formula	symmetry	system	method	remark	result	experiment
MgIn	C2/m	-	TPSS	-	calculated energy band gap 0.00 eV	-
tungstia (WO₃)	No. 129	shear strain of +4.5% between the [100] and [001] directions	HSE06	-	calculated energy band gap 1.72 eV	WO3 (P21/c): band gap = 2.7 eV (n-type)
HfSSe₅Zr₂	No. 156	-	r2SCAN	doubtful: it includes the strain energy of another functional's geometry	E_f -1.62 eV/atom	-
CMo₃NRu	No. 44	uniaxially strained by -0.5% along [100]	PBEsol	doubtful: the average over energy may be far from the value at the Fermi level itself, and can even change the other way	DOS near E_F (about ±0.2 eV) 0.650 states/eV per atom	-
Fe6Al2N	P4/mmm	-	PET-OMat-S (machine-learned potential)	-	elastic stiffness c44 99.39 GPa; Poisson's ratio (Hill) 0.259; polycrystalline P-wave velocity 6.092 km s⁻¹; transverse wave speed c_T in a polycrystalline solid 3.473 km s⁻¹; Debye temperature from elastic constants 515.6 K	-
As₃Ga₇P₄	No. 160	-	GFN1-xTB (tight binding)	-	K_0 63 GPa	-
Al₄CuNiRu₆	No. 156	-	r2SCAN	-	DOS near E_F (about ±0.4 eV) 0.689 states/eV per atom	-
LuSbY	No. 129	-	r2SCAN	-	DOS near E_F (about ±0.2 eV) 0.705 states/eV per atom	-